| Compound | Symmetry | Functional | Remark | Formation energy per atom [eV per atom] |
|---|---|---|---|---|
| tetragonal PtRh4Au4 intermetallic | I4/mmm, no. 139 | DFT-LDA | doubtful: it includes the strain energy of another functional's geometry | 0.20 |
| cubic LiNi7 intermetallic | Fm-3m, no. 225 | DFT (PBEsol) | - | -0.01 |
| ZnGa2S4 | I-42m | r2SCAN meta-GGA | - | -0.90 |
| trigonal ordered HgS0.875Se0.125 | P3m1, no. 156 | r2SCAN meta-GGA | - | -0.23 |
| A15 Ti3Sb | - | AM05 | - | -0.45 |
| cubic MgRhNiIn intermetallic | F-43m, no. 216 | rVV10 | - | -0.34 |
| BAl3P3As | Pmm2 | PET-OMat-S (machine-learned potential) | - | -0.34 |
| orthorhombic Ba2ZnO3 (barium zinc oxide) | Cmc21, no. 36 | rev-vdW-DF2 | doubtful: it includes the strain energy of another functional's geometry | -2.39 |